Computed values

We ran r2SCAN meta-GGA on CrNb6O4 [I4mm] (element: O) and found that its E$_{bind}$ (least tightly bound O atom) is 5.71 eV, its negative of the relaxation volume of the lowest-energy O vacancy is -0.2 Å3 and its change in total magnetic moment of the cell on removing one O atom is 0.02 μB.